Simulation summary

According to r2SCAN-D4//ωB97X-D3(BJ), electron-impact dissociative attachment of HfH3Cl gas forming HfH3 and Cl⁻ (remark: not checked against measurements) has a thermochemical threshold at 0 K of 2.04 eV.

At the PBE0-D3(BJ)//ωB97X-D3(BJ) level, the gas-phase dissociative ionization e⁻ + IrCp(CO)(SMe2) → IrCp(CO)⁺ + Me2S + 2 e⁻ (remark: not checked against measurements) shows a thermochemical threshold at 0 K of 9.14 eV.

At the B2GP-PLYP-D3(BJ)//ωB97X-D3(BJ) level, the gas-phase ion-pair formation e⁻ + Mo(NtBu)2 → Mo(NtBu)⁻ + NtBu⁺ (rearranged) + e⁻ (remark: not checked against measurements; a ground state's spin is unsure; spin-contaminated) shows a thermochemical threshold at 0 K of 10.50 eV.

According to r2SCAN-D4//ωB97X-D3(BJ), the gas-phase ion-pair formation e⁻ + Rh(OH)2 → Rh(OH)⁺ + OH⁻ + e⁻ (remark: not checked against measurements; a ground state's spin is unsure) has a thermochemical threshold at 0 K of 10.04 eV.

At the PBE0-D3(BJ)//ωB97X-D3(BJ) level, electron-impact dissociative attachment of SbI2 gas forming SbI and I⁻ (remark: not checked against measurements) shows a thermochemical threshold at 0 K of -0.85 eV.

According to CCSD(T)//ωB97X-D3(BJ), the gas-phase ion-pair formation e⁻ + ZrMeF → ZrMe⁺ + F⁻ + e⁻ (remark: not checked against measurements; a ground state's spin is unsure) has a thermochemical threshold at 0 K of 9.56 eV.

According to B2GP-PLYP-D3(BJ)//ωB97X-D3(BJ), the gas-phase dissociative ionization e⁻ + InHEt2 → InHEt⁺ + C2H5 + 2 e⁻ (remark: not checked against measurements) has a thermochemical threshold at 0 K of 8.50 eV.

At the CCSD(T)//ωB97X-D3(BJ) level, the dissociative (e,2e) reaction of gas-phase RuCl3(OH) leading to neutral RuCl2(OH) and the Cl⁺ ion (remark: not checked against measurements; some of this molecule's thresholds have a large triples correction; a ground state's spin is unsure) shows a thermochemical threshold at 0 K of 15.44 eV.

According to B2GP-PLYP-D3(BJ)//ωB97X-D3(BJ), the gas-phase dissociative ionization e⁻ + TaCpCl4 → TaCpCl3⁺ + Cl + 2 e⁻ (remark: not checked against measurements) has a thermochemical threshold at 0 K of 9.66 eV.

According to r2SCAN-D4//ωB97X-D3(BJ), the gas-phase ion-pair formation e⁻ + Fe(CO)(NO)2 → Fe(NO)2⁻ + CO⁺ + e⁻ (remark: not checked against measurements) has a thermochemical threshold at 0 K of 14.38 eV.

According to r2SCAN-D4//ωB97X-D3(BJ), the gas-phase ion-pair formation e⁻ + SiF3(OMe) → SiF2(OMe)⁺ + F⁻ + e⁻ (remark: not checked against measurements) has a thermochemical threshold at 0 K of 11.57 eV.

At the PBE0-D3(BJ)//ωB97X-D3(BJ) level, the gas-phase dissociative electron attachment e⁻ + HNMe2 → NMe2 + H⁻ (parent molecule: dimethylamine) (remark: not checked against measurements) shows a thermochemical threshold at 0 K of 3.19 eV.

According to r2SCAN-D4//ωB97X-D3(BJ), the dipolar dissociation (DD) channel e⁻ + HfCl3(OCH2CF3) → [OCH2CF3]⁻ + [HfCl3]⁺ + e⁻ (gas phase) (remark: not checked against measurements) has a thermochemical threshold at 0 K of 10.62 eV.

At the r2SCAN-D4//ωB97X-D3(BJ) level, the gas-phase ion-pair formation e⁻ + Hf(vinyl)Cl3 → HfCl3⁺ + C2H3⁻ + e⁻ (remark: not checked against measurements) shows a thermochemical threshold at 0 K of 10.85 eV.

According to ωB97M-V//ωB97X-D3(BJ), the gas-phase dissociative ionization e⁻ + SiH3(OSiMe3) → SiH2(OSiMe3) + H⁺ + 2 e⁻ (remark: not checked against measurements) has a thermochemical threshold at 0 K of 17.41 eV.

According to B2GP-PLYP-D3(BJ)//ωB97X-D3(BJ), the gas-phase dissociative ionization e⁻ + Hf(NMe2)(OH)2 → Hf(NMe2)(OH) + OH⁺ + 2 e⁻ (remark: not checked against measurements) has a thermochemical threshold at 0 K of 18.41 eV.

According to B2GP-PLYP-D3(BJ)//ωB97X-D3(BJ), the gas-phase dissociative electron attachment e⁻ + InMe2(OSiMe3) → InMe2 + OSiMe3⁻ (remark: not checked against measurements) has a thermochemical threshold at 0 K of 1.35 eV.

According to ωB97M-V//ωB97X-D3(BJ), the gas-phase ion-pair formation e⁻ + Rh(chd) → Rh⁻ + chd⁺ + e⁻ (chd: 1,3-cyclohexadiene) (remark: not checked against measurements; an atom's spin-orbit lowering may be too small) has a thermochemical threshold at 0 K of 8.92 eV.

At the B2GP-PLYP-D3(BJ)//ωB97X-D3(BJ) level, gas-phase MnI(CO)3⁺ production via e⁻ + MnI(CO)4 → MnI(CO)3⁺ + CO + 2e⁻ (remark: not checked against measurements) shows a thermochemical threshold at 0 K of 9.12 eV.

At the CCSD(T)//ωB97X-D3(BJ) level, the gas-phase dissociative ionization e⁻ + NEt → C2H5⁺ + N + 2 e⁻ (parent molecule: ethylnitrene) (remark: not checked against measurements) shows a thermochemical threshold at 0 K of 11.08 eV.

At the B2GP-PLYP-D3(BJ)//ωB97X-D3(BJ) level, the gas-phase dissociative ionization e⁻ + AcOnBu → CH3CH2CH2CH2OCO⁺ + CH3 + 2 e⁻ (parent molecule: butyl acetate) (remark: this method's mean absolute error is over its lab check's limit) shows a thermochemical threshold at 0 K of 10.68 eV.

At the CCSD(T)//ωB97X-D3(BJ) level, the gas-phase ion-pair dissociation e⁻ + RuH(CO)2 → Ru(CO)2⁺ + H⁻ + e⁻ (remark: not checked against measurements) shows a thermochemical threshold at 0 K of 9.46 eV.

According to CCSD(T)//ωB97X-D3(BJ), the gas-phase dipolar dissociation e⁻ + Sb(NH2) → Sb⁺ + NH2⁻ + e⁻ (remark: not checked against measurements; a ground state's spin is unsure; an atom's spin-orbit lowering may be too small) has a thermochemical threshold at 0 K of 10.24 eV.

According to B2GP-PLYP-D3(BJ)//ωB97X-D3(BJ), the gas-phase dissociative electron attachment e⁻ + Mo(NtBu)(NH2)2 → Mo(NH2)2⁻ + NtBu (remark: not checked against measurements; a ground state's spin is unsure; spin-contaminated) has a thermochemical threshold at 0 K of 4.57 eV.

At the r2SCAN-D4//ωB97X-D3(BJ) level, the gas-phase ion-pair formation e⁻ + ZrMeF3 → ZrF3⁺ + CH3⁻ + e⁻ (remark: not checked against measurements) shows a thermochemical threshold at 0 K of 10.95 eV.

According to PBE0-D3(BJ)//ωB97X-D3(BJ), the gas-phase dissociative electron attachment e⁻ + MgH(NMe2) → MgH⁻ + NMe2 (remark: not checked against measurements) has a thermochemical threshold at 0 K of 1.91 eV.

According to ωB97M-V//ωB97X-D3(BJ), the gas-phase dissociative ionization e⁻ + IrO2H2 → IrO2H⁺ + H + 2 e⁻ (remark: not checked against measurements) has a thermochemical threshold at 0 K of 12.80 eV.

According to CCSD(T)//ωB97X-D3(BJ), electron-impact dissociative attachment of SnBrI gas forming SnBr and I⁻ (remark: not checked against measurements) has a thermochemical threshold at 0 K of -0.32 eV.

At the ωB97M-V//ωB97X-D3(BJ) level, electron-impact dissociative attachment of OsO2Cl2 gas forming OsOCl2 and O⁻ (remark: not checked against measurements) shows a thermochemical threshold at 0 K of 3.01 eV.

At the PBE0-D3(BJ)//ωB97X-D3(BJ) level, electron-impact dissociative attachment of POF2 gas forming POF and F⁻ (remark: not checked against measurements) shows a thermochemical threshold at 0 K of 0.10 eV.

At the B2GP-PLYP-D3(BJ)//ωB97X-D3(BJ) level, the gas-phase electron-impact dissociative ionization e + ReO3H → ReO2H⁺ + O + 2e (remark: not checked against measurements) shows a thermochemical threshold at 0 K of 16.05 eV.

According to r2SCAN-D4//ωB97X-D3(BJ), the gas-phase dissociative electron attachment e⁻ + CoI(CO) → Co(CO) + I⁻ (remark: not checked against measurements) has a thermochemical threshold at 0 K of 0.46 eV.